r2SCAN+rVV10, harmonic gives KS4 (C2, #5) a lowest zone-center optical phonon frequency from r2SCAN (imaginary modes shown as negative) of 20 cm⁻¹, a r2SCAN frequency of the highest-lying Γ phonon before the LO-TO correction of 505 cm⁻¹, a minimum r2SCAN phonon frequency at cell-doubling zone-boundary points (negative if imaginary) of -11 cm⁻¹ and a highest lattice vibrational frequency from the r2SCAN meta-GGA of 506 cm⁻¹.
DFT-r2SCAN predicts that ReIr(10-11) (P-6m2, #187) has a surface formation energy of 3.45 J m-2.
DFT-r2SCAN predicts that the (11-5) surface of Bi2TiO5 (P21) has a surface formation energy of 0.68 J m-2.
r2SCANh predicts that Mg11PdW12O48 (P2, #3) has a theoretical Eg (with SOC) of 2.60 eV, a density ρ of 7.07 g/cm3 and an energy relative to competing phases of 9 meV/atom.
DFT-r2SCAN predicts that ZrTa2N(0 0 1) (P4/nmm, #129) has a surface formation energy of 1.90 J m-2.
DFT-r2SCAN gives MoC (Immm) a mean atomic volume of 10.4 Å³ per atom.
DFT-r2SCAN predicts that MgTa2O6 (R3) has a net magnetization of 0.00 Bohr magnetons per atom.
DD-r2SCANH predicts that AlSF (P-6m2) has a theoretical band gap Eg of 4.85 eV.
DFT-r2SCAN predicts that LiBiMgMoO6 (Pnma) has an incompressibility of 55 GPa.
DFT-r2SCAN predicts that InNb3O8 (Cmcm) has a density ρ of 4.65 g/cm3, an energy relative to competing phases of 42 meV/atom and an atomization energy per atom of 6.33 eV atom⁻¹.
DFT-r2SCAN gives LaZr2CN2(0001) (P-3m1, #164) a surface formation energy of 1.60 J m-2.
DFT-r2SCAN predicts that FePd5Pt4Cu2 (P4/mmm, #123) has a shear modulus μ of 66 GPa and an E-modulus of 179 GPa.